Calculated properties

With PBEsol, we obtain for Zr3InN (space group Pm-3m) an atomic volume of 17.8 Å³/atom.

With LDA, we obtain for ordered BaTe0.25Se0.75 (space group R-3m) a mh* (harmonic average over directions) of 0.528 m_e.